DFT results

According to rVV10, a Sb substitutional on Se (site 3 of 4) in Mo3TiSe8 in Pmm2 (1 in 16) has a density of states within about 0.4 eV of the Fermi energy of 0.586 states/eV per atom.
According to r²SCAN, AlAg3(1 0 0) surface in C2/m (8.0 Å film) has a work function of 4.25 eV.
At the r²SCAN level, In substituting for Si (5-fold site) in SrCuSi3 in I4mm (1 in 27) shows an a-axis lattice constant of 4.282 Å, a c-axis lattice parameter of 9.936 Å, a ⟨d⟩ from the doped site to its 5 NNs of 2.732 Å and a change in average atomic volume of 1.703 %.
At the r2SCAN+rVV10 level, Sc6As2SeS3 in C2 (remark: doubtful: it includes the strain energy of another functional's geometry) shows a mixing energy relative to Sc3AsSe2 and Sc3AsS2 in the Immm structure of 1.977 meV atom⁻¹.
At the PBEsol level, a neutral O vacancy (site 9 of 10) in Li6CuB4O10 in P1 (42-atom cell, from the pure elements) shows a formation energy of 4.92 eV.
At the r²SCAN level, Ni2PdCo3(11-20) surface in P3m1 (3.8 Å film) shows a work function of 4.37 eV.
At the HSE06 level, a neutral Mo monovacancy in MoZrHfN3 in P-6m2 (48-atom cell) shows a density of states within about 0.4 eV of the Fermi energy of 0.380 states/eV per atom.
According to PBEsol, Y3Se2(11-20) surface in R-3c (13.7 Å film) has a work function of 2.74 eV.